Computed values

NbTaO5 (space group #26) (-3% uniaxial strain along [100]) was studied in HSE06@PBE, where its calculated VBM–CBM gap equals 3.82 eV. Within DFT-PBE, V2NiMnO7 (space group #5) (remark: not the ground state) is found to have a theoretical density of 4.036 g/cm3, a mean nearest-neighbour (NN) spacing of 1.783 Å, a lattice parameter a of 6.417 Å, a lattice parameter b of 8.564 Å, a c of 5.040 Å and a β (conventional cell) of 103.4 °. AlPtNb6 (space group #200) was studied in DFT-PBE, where its E_f equals -0.32 eV/atom. A sheet of Sb2Te3 (+1.5% biaxial strain in its plane) was studied in MACE-MPA-0+D3(BJ) (machine-learned potential), where its lowest ω_opt(Γ) (< 0 if imaginary) equals 49.38 1/cm. Ti3InN4 (space group Pm-3m) (on the lattice of Hf3InN4) was studied in DFT (LDA), where its calculated VBM–CBM gap equals 0.00 eV. Within DFT-PBEsol, Ti2CGe MAX phase (-2.25% uniaxial strain along [0001]) (remark: doubtful) is found to have a density of states at the Fermi level of 0.389 states/eV per atom. Within DFT-r2SCAN, NiPtFeMn (space group #99) is found to have a cell volume per atom of 13.2 Å³ per atom. CdHgTe2 (space group P3m1) (-2% biaxial strain in the (0001) plane) was studied in PET-OMat-S+D3(BJ) (machine-learned potential), where its lowest ω_opt(Γ) (< 0 if imaginary) equals 18.05 1/cm.